{"compound": "FeNi3ZnAl3", "space_group": "P4mm", "system": "(110) surface, 8.3 Å film", "method": "DFT (PBE)", "net magnetic moment μ [μ_B/atom]": 0.13}